Within r2SCAN+rVV10, triclinic Be₂HgI₆In₂ in P-1, No. 2 is found to have a field gradient Vzz (Hg) of -13.4 ×10²¹ V/m², a field gradient's asymmetry (Hg) of 0.63, a quadrupole coupling size (Hg) of 125 MHz and a highest NQR line (Hg) of 66.5 MHz.

Within r2SCAN, trigonal AgIrMnO₆ in P-31c, No. 163 is found to have a field gradient Vzz (Ir) of 1.72 ×10²¹ V/m², a field gradient's asymmetry (Ir) of 0.00, a quadrupole coupling size (Ir) of 34.0 MHz and a highest NQR line (Ir) of 17.0 MHz.

Mn2NiPtSb2 in R3m was studied in r2SCAN, where its field gradient Vzz (Pt) equals 0.01 ×10²¹ V/m².

Within r2SCAN, Ti5MoPt2 in I4/mmm is found to have a field gradient Vzz (Pt) of -30.3 ×10²¹ V/m² and a field gradient's asymmetry (Pt) of 0.05.

Within r2SCAN, rhombohedral AuNi₂Sb₂Sn₂ in R-3m, No. 166 is found to have a field gradient Vzz (Au) of -16.4 ×10²¹ V/m² and a field gradient's asymmetry (Au) of 0.00.

Within r2SCAN, tetragonal AuPdPtSc in I-4m2, No. 119 is found to have a field gradient Vzz (Pt) of 16.6 ×10²¹ V/m², a field gradient's asymmetry (Pt) of 0.00, a field gradient Vzz (Au) of -23.4 ×10²¹ V/m² and a field gradient's asymmetry (Au) of 0.00.

rhombohedral BPt₆Sc₂ in R-3m, No. 166 was studied in r2SCAN, where its field gradient Vzz (Pt) equals -10.6 ×10²¹ V/m² and its field gradient's asymmetry (Pt) equals 0.49.

Within r2SCAN, YAuS2 in Pnma is found to have a field gradient Vzz (Au) of -50.0 ×10²¹ V/m², a field gradient's asymmetry (Au) of 0.12, a quadrupole coupling size (Au) of 661 MHz and a highest NQR line (Au) of 331 MHz.

Within r2SCAN+rVV10, trigonal Cl₆HgRbSb in P312, No. 149 is found to have a field gradient Vzz (Hg) of 0.53 ×10²¹ V/m² and a field gradient's asymmetry (Hg) of 0.00.

tetragonal FeIr₄Rh₂Ru in P4/mmm, No. 123 was studied in r2SCAN, where its field gradient Vzz (Ir) equals -2.81 ×10²¹ V/m², its field gradient's asymmetry (Ir) equals 0.56, its quadrupole coupling size (Ir) equals 55.5 MHz and its highest NQR line (Ir) equals 29.2 MHz.

Within r2SCAN+rVV10, rhombohedral ordered Mg₀.₅Hg₀.₅Br in R-3m, No. 166 is found to have a field gradient Vzz (Hg) of 3.23 ×10²¹ V/m² and a field gradient's asymmetry (Hg) of 0.00.

MgAu6Zn12 in R-3 was studied in r2SCAN, where its field gradient Vzz (Au) equals 12.1 ×10²¹ V/m² and its field gradient's asymmetry (Au) equals 0.60.

Within r2SCAN+rVV10, trigonal AgAu₂Cl₉K₃ in P-3m1, No. 164 is found to have a field gradient Vzz (Au) of 0.87 ×10²¹ V/m², a field gradient's asymmetry (Au) of 0.00, a quadrupole coupling size (Au) of 11.6 MHz and a highest NQR line (Au) of 5.78 MHz.

trigonal AgMg₆Pt₂ in P-3m1, No. 164 was studied in r2SCAN, where its field gradient Vzz (Pt) equals -2.96 ×10²¹ V/m² and its field gradient's asymmetry (Pt) equals 0.00.

triclinic Au₄Pd₇Pt in P-1, No. 2 was studied in r2SCAN, where its field gradient Vzz (Pt) equals -6.66 ×10²¹ V/m² and its field gradient's asymmetry (Pt) equals 0.26.

Within r2SCAN, orthorhombic Mo₃PtTi₄ in Pmmm, No. 47 is found to have a field gradient Vzz (Pt) of 26.9 ×10²¹ V/m² and a field gradient's asymmetry (Pt) of 0.20.